First-principles data

formula & symmetry & system & method & remark & surface energy [J/m²] \\
\hline
tetragonal cesium magnesium chloride (Cs$_2$MgCl$_4$) & I4/mmm, no. 139 & (1 0 0) slab, 5.1 Å thick film & PET-MAD-S 1.6 (machine-learned potential) & - & 0.20 \\
rhombohedral In$_3$Ga$_2$P$_2$Sb$_3$ & R3m, no. 160 & (11$\bar{2}$0) slab, 4.3 Å thick film & LDA & doubtful: it includes the strain energy of another functional's geometry & 0.48 \\
tetragonal intermetallic CrNi$_2$ & I4/mmm, no. 139 & (0 0 1) slab, 5.3 Å thick film & r2SCAN+rVV10 & doubtful: it includes the strain energy of another functional's geometry & 2.76 \\
tetragonal niobium rhodium indium antimonide (Nb$_2$Rh$_2$InSb) & I$\bar{4}$2d, no. 122 & (1 1 0) slab, 4.3 Å thick film & PET-OMAD-S (machine-learned potential) & - & 1.76 \\
orthorhombic zirconium palladium silicide (Zr$_2$PdSi$_2$) & Immm, no. 71 & (1 0 0) slab, 5.7 Å thick film & GGA-PBEsol & - & 2.31 \\
tetragonal BSi$_2$P & I$\bar{4}$2d, no. 122 & (1 1 0) slab, 8.8 Å thick film & vdW-DF3-opt2 & doubtful: it includes the strain energy of another functional's geometry & 1.99 \\
Hf2ZrCN2 & Immm & (001) surface, 9.7 Å film & PET-OMat-S (machine-learned potential) & - & 2.26 \\
tetragonal MnAl (manganese aluminum) & P4/mmm, no. 123 & (1 0 1) slab, 6.4 Å thick film & r²SCAN & doubtful: it includes the strain energy of another functional's geometry & 1.67 \\
Ag2HgSnS3Te & Cm & (010) surface, 4.1 Å film & r²SCAN & - & 0.38 \\
Pd2Cu2InSn & I4mm & (100) surface, 5.6 Å film & GGA-PBEsol & - & 1.24 \\
orthorhombic cesium gold phosphide (CsAu$_2$P) & Cmcm, no. 63 & (0 1 0) slab, 14.4 Å thick film & MACE-MPA-0 (machine-learned potential) & - & 0.16 \\
triclinic mercury thallium sulfide (HgTl$_4$S$_2$) & P$\bar{1}$, no. 2 & (1 0 0) slab, 15.5 Å thick film & GGA-PBEsol & - & 0.21 \\
orthorhombic hafnium molybdenum germanide (HfMoGe) & Pnma, no. 62 & (1 0 0) slab, 10.4 Å thick film & LDA & doubtful: it includes the strain energy of another functional's geometry & 2.96 \\
CrB4 & Pnnm & (001) surface, 5.7 Å film & BEEF-vdW & doubtful: it includes the strain energy of another functional's geometry & 3.31 \\
tetragonal calcium indium oxide (Ca$_4$In$_2$O) & I4$_1$/amd, no. 141 & (1 1 0) slab, 8.6 Å thick film & SevenNet-0 (machine-learned potential) & - & 0.56 \\
monoclinic tin manganese telluride (Sn$_2$MnTe$_4$) & C2/m, no. 12 & (1 0 0) slab, 13.5 Å thick film & SevenNet-l3i5 (machine-learned potential) & - & 0.18 \\
rhombohedral ordered Sr$_{0.5}$Ca$_{0.5}$F & R$\bar{3}$m, no. 166 & (11$\bar{2}$0) slab, 12.3 Å thick film & GGA-PBEsol & - & 0.48 \\
hexagonal yttrium cobalt germanide (Y$_2$Co$_3$Ge) & P6$_3$/mmc, no. 194 & (10$\bar{1}$0) slab, 9.0 Å thick film & GGA-PBEsol & - & 1.72 \\
rhombohedral intermetallic Mg$_2$Pd$_3$Sn$_2$ & R3m, no. 160 & (11$\bar{2}$0) slab, 9.0 Å thick film & optPBE-vdW & doubtful: it includes the strain energy of another functional's geometry & 0.95 \\
LaNiAu2 & Cmcm & (001) surface, 3.7 Å film & vdW-DF-C09 & doubtful: it includes the strain energy of another functional's geometry & 1.91 \\
monoclinic Cu$_2$CdGeSTe$_3$ & Cm, no. 8 & (0 1 0) slab, 8.4 Å thick film & GGA-PBEsol & - & 0.45 \\
AuCuSn2 & P-3m1 & (10-10) surface, 7.3 Å film & GGA-PBEsol & - & 0.84 \\
Zr4GaPN2 & P-6m2 & (11-20) surface, 5.0 Å film & HSE & doubtful: it includes the strain energy of another functional's geometry & 1.86 \\
PdF4 & Fdd2 & (100) surface, 6.9 Å film & GGA-PBEsol & - & 0.90 \\